Computed values

DFT (LDA) gives Ga substituting for Al (3-fold site) in BaSr4InAl5 [P-6m2] (1 in 20) a density of states within about 0.4 eV of the Fermi energy of 0.598 states/eV per atom.